Task: estimate the optB86b-vdW result for ZnSb2F8 in P21/c, monoclinic.
Answer: E_f -2.37 eV/atom

Task: estimate the r2SCAN meta-GGA result for NiAs-type nickel monotelluride (remark: the magnetic order is undecided).
Answer: largest site-resolved magnetic moment 0.46 μ_B, saturation magnetisation μ_0M_s 0.00 T, magnitude of the spin polarization at the Fermi level 0.00 % and ferromagnetic stabilization energy relative to the lowest competing magnetic order -2.5 meV per magnetic atom